Calculated properties

Formula  Method  Remark  Diffusion barrier of the Sn_RuV_Ru pair along [1$\bar{2}$10] [eV]  Diffusion barrier of the Sn_RuV_Ru pair along [10$\bar{1}$$\bar{2}$] [eV]
Sn grain-boundary diffusion in the (10$\bar{1}$1)[1$\bar{2}$10] symmetric tilt GB of HCP Ru  r²SCAN  this method missed its lab check  2.22  2.92